HSE06 hybrid DFT predicts that B_Ge in α-quartz germanium oxide in P3_121 (remark: shallow levels aren't counted) has a lowest stable charge of -1 e.

r2SCAN meta-GGA predicts that neutral v_V in columbite-type zinc metavanadate (V-rich) has a formation energy of 11.99 eV.

r2SCAN meta-GGA predicts that a small electron polaron in hexagonal Cs3B6H12Se4Br in P6_3mc has a trapping energy of 0.77 eV, a level below conduction band of 3.02 eV and a distortion energy of 2.25 eV.

r2SCAN meta-GGA gives the (100) surface of RhAuIn4 in P4/mmm (ending in AuIn2 over RhIn2) a work function of 4.31 eV.

r2SCAN meta-GGA gives the (101) surface of SrHfV2O8 in C2/m (ending in 2 O over 2 O and V, from the bulk band edges) an ionization energy of 7.74 eV.

r2SCAN meta-GGA predicts that Mg migration by the interstitial mechanism in SiO2 (α-quartz, charge +2) (remark: this method missed its lab check) has a migration barrier (along [0 0 1]) of 0.12 eV.

r2SCAN meta-GGA gives a dilute solid solution of germanium in ε-Ag3Sn in Pmmn (remark: it replaces Sn) a heat of solution at saturation of 0.49 eV and a change of volume of -5.5 Å³ per solute atom.

r2SCAN+U predicts that the (001) surface plane of orthorhombic SrV2O(PO4)2 in Pnma (top layer O, then O and VO2P) has an outer atoms move out from slab middle (O) of 0.11 Å.